trigonal CuLi3Ni8 (#164)
functional: PET-OMat-S (machine-learned potential)
c44: 39.39 GPa
highest Gamma-point phonon wavenumber of the calculated cell: 557.1 1/cm
mixing enthalpy with respect to P-3m1 Ni2Cu and P-3m1 Ni2Li: -20.70 meV atom⁻¹
Poisson's ratio (Voigt–Reuss–Hill average): 0.296
longitudinal sound speed in the polycrystalline material: 5.420 km s⁻¹
polycrystalline shear wave velocity: 2.917 km s⁻¹

trigonal Mg3Pd2 (#164)
functional: MACE-MPA-0 (machine-learned potential)
c44: 28.80 GPa
Poisson's ratio (Voigt–Reuss–Hill average): 0.301
longitudinal sound speed in the polycrystalline material: 4.507 km s⁻¹
polycrystalline shear wave velocity: 2.406 km s⁻¹
elastic Debye temperature θ_D: 298.8 K

tetragonal Zn4Pd3Rh (#123)
functional: PET-OMat-S (machine-learned potential)
c44: 83.09 GPa
Poisson's ratio (Voigt–Reuss–Hill average): 0.345
longitudinal sound speed in the polycrystalline material: 4.624 km s⁻¹
polycrystalline shear wave velocity: 2.247 km s⁻¹
elastic Debye temperature θ_D: 310.2 K

trigonal BaSWO6 (#143)
functional: PET-OMAD-S+D3(BJ) (machine-learned potential)
c44: 30.26 GPa
Poisson's ratio (Voigt–Reuss–Hill average): 0.321
longitudinal sound speed in the polycrystalline material: 3.734 km s⁻¹
polycrystalline shear wave velocity: 1.917 km s⁻¹
elastic Debye temperature θ_D: 259.7 K

hexagonal TiTa2N3 (#194)
functional: PET-MAD-S 1.6 (machine-learned potential)
c44: 249.6 GPa
Poisson's ratio (Voigt–Reuss–Hill average): 0.202
longitudinal sound speed in the polycrystalline material: 6.842 km s⁻¹
polycrystalline shear wave velocity: 4.183 km s⁻¹
elastic Debye temperature θ_D: 629.2 K

tetragonal BaSr3AsBiO (#107)
functional: SevenNet-l3i5 (machine-learned potential)
c44: 16.03 GPa
highest Gamma-point phonon wavenumber of the calculated cell: 294.6 1/cm
mixing enthalpy with respect to I4mm Sr4AsBiO and I4mm Ba4AsBiO: -9.163 meV atom⁻¹
Poisson's ratio (Voigt–Reuss–Hill average): 0.285
longitudinal sound speed in the polycrystalline material: 3.399 km s⁻¹
polycrystalline shear wave velocity: 1.863 km s⁻¹

trigonal Ba2H3Cl (#164)
functional: SevenNet-0 (machine-learned potential)
c44: 27.34 GPa
Poisson's ratio (Voigt–Reuss–Hill average): 0.304
longitudinal sound speed in the polycrystalline material: 4.097 km s⁻¹
polycrystalline shear wave velocity: 2.175 km s⁻¹
elastic Debye temperature θ_D: 262.0 K

hexagonal Zn3SeTe2 (#186)
functional: Stillinger-Weber (force field)
c44: 25.23 GPa
Poisson's ratio (Voigt–Reuss–Hill average): 0.321
longitudinal sound speed in the polycrystalline material: 4.398 km s⁻¹
polycrystalline shear wave velocity: 2.260 km s⁻¹
elastic Debye temperature θ_D: 252.8 K